Calculated properties

| crystal | system | theory | result |
|---|---|---|---|
| magnesium- and silicon-codoped wurtzite GaN, with 25% and 25% of cation sites occupied, respectively | cell and ions relaxed to zero stress, single Ga₂₄Mg₁₂Si₁₂N₄₈ SQS cell | r2SCAN+rVV10 | effective coordination number of Ga 3.9; mean bond length of Ga 1.938 Å; effective coordination number of Mg 3.9; mean bond length of Mg 2.037 Å; effective coordination number of Si 3.7; mean bond length of Si 1.761 Å |
| wurtzite GaN with La on 16.7% of the cation sites | (0001) film at +1% biaxial strain, one quasi-random Ga40La8N48 cell | r2SCAN+rVV10 | effective coordination number of Ga 3.9; mean bond length of Ga 1.974 Å; effective coordination number of La 4.1; mean bond length of La 2.358 Å; effective coordination number of N 3.5; mean bond length of N 1.987 Å |
| Sc-alloyed layered hexagonal GaN (buckling fixed at zero) with an overall Sc cation fraction of 16.7% and doped and undoped layers alternating along the c axis | no external stress, supercell composition Ga₄₀Sc₈N₄₈ | r2SCAN+rVV10 | effective coordination number of Ga 3.9; mean bond length of Ga 1.980 Å; effective coordination number of Sc 4.5; mean bond length of Sc 2.095 Å; effective coordination number of N 3.9; mean bond length of N 1.997 Å |
| wurtzite GaN with Li on 8.33% of the cation sites and Nb on 8.33% of the cation sites | stress-free, one quasi-random Ga40Li4Nb4N48 cell | r2SCAN+rVV10 | effective coordination number of Ga 3.8; mean bond length of Ga 1.939 Å; effective coordination number of Li 3.7; mean bond length of Li 2.034 Å; effective coordination number of Nb 4.0; mean bond length of Nb 1.959 Å |